| crystal | symmetry | functional | density [g/cm³] | energy above competing phases [meV/atom] | cohesive energy [eV/atom] |
|---|---|---|---|---|---|
| sodium tin trifluoride | P6$_{3}$mc, #186 | r2SCAN | 3.73 | 44 | 4.01 |